Compound; Symmetry; Case; Method; Remark; Result
RbTaSI4; C2; -; rVV10; -; "Voigt–Reuss–Hill shear modulus 10.47 GPa; polycrystalline Young's modulus (Hill) 26.11 GPa; VRH Poisson's ratio 0.247; longitudinal wave speed cL in a polycrystal 2.458 km/s; speed of sound (shear waves, polycrystal) 1.425 km/s"
monoclinic HfN2Nb2Ti; Pm, monoclinic; -; r2SCAN meta-GGA; -; "DOS near EF (about ±0.2 eV) 0.379 states/eV per atom; polarization-averaged intraband plasma energy 2.880 eV; ρ × λ (directional average) 21.90 10⁻¹⁶ Ω m²"
orthorhombic Al3N8Sc5; Immm, orthorhombic; -; GGA-PBEsol; -; bulk modulus B 221 GPa
rhombohedral AsB4PSb2; R3m, rhombohedral; -; GGA-PBEsol; -; bulk modulus B 124 GPa
orthorhombic Cl5SbSr4; Immm, orthorhombic; -; GGA-PBEsol; -; minimum optical phonon frequency ω_min at the Γ point (imaginary modes negative) 47.01 1/cm
monoclinic BiBrMgS2; C2/m, monoclinic; -; r2SCAN meta-GGA; -; average electron effective mass 0.44 m₀
tetragonal GeO4Ti; I-4m2, tetragonal; (110) in-plane biaxial strain of -1.2%; HISS; -; "calculated Eg (direct) 5.192 eV; strain energy 3.006 meV/atom; mean biaxial stress (tension positive) -3.775 GPa"
tetragonal Cu2V3; I4/mmm, tetragonal; -; mBEEF; -; average volume per atom 12.5 Å^3/atom
RbPbSbCl6; P312; -; PBEsol+D3; doubtful: it relaxed to a cell whose proportions differ from the given one's by over 8%; average volume per atom 32.7 Å^3/atom
TiIrZnAl; F-43m; -1% uniaxial strain along [111]; r2SCAN meta-GGA; -; "strain energy 1.472 meV/atom; uniaxial normal stress (compression negative) -3.168 GPa"
monoclinic Ge4TaV; C2/m, monoclinic; -; HSE06 hybrid DFT; -; minimum optical phonon frequency ω_min at the Γ point (imaginary modes negative) 133.9 1/cm
tetragonal In2Te5; I4/m, tetragonal; -; r2SCAN meta-GGA; -; "hole effective mass (harmonic mean over directions) 0.520 m₀; Voigt–Reuss–Hill shear modulus 14.11 GPa; polycrystalline Young's modulus (Hill) 33.08 GPa; elastic stiffness coefficient c11 35.94 GPa; elastic stiffness coefficient c12 -0.31 GPa"
orthorhombic P2ScY2Zr; Immm, orthorhombic; -; AM05; doubtful: it includes the strain energy of another functional's geometry; mixing enthalpy with respect to I4/mmm YScP and I4/mmm YZrP 18.67 meV/atom
orthorhombic Al2InPd9; Immm, orthorhombic; -; PET-MAD-S 1.6 (machine-learned potential); -; "Voigt–Reuss–Hill shear modulus 51.09 GPa; polycrystalline Young's modulus (Hill) 137.5 GPa; ω_max(Γ) of the simulation cell 234.3 1/cm; VRH Poisson's ratio 0.345; longitudinal wave speed cL in a polycrystal 4.567 km/s; speed of sound (shear waves, polycrystal) 2.220 km/s"
monoclinic C2CrN4Nb4V; Cm, monoclinic; (100) in-plane biaxial strain of +1.5%; optB88-vdW; -; DOS near EF (about ±0.4 eV) 0.408 states/eV per atom
zinc-blende BP; -; uniaxially strained by -1.6% along [001]; optB88-vdW; -; minimum optical phonon frequency ω_min at the Γ point (imaginary modes negative) 812.9 1/cm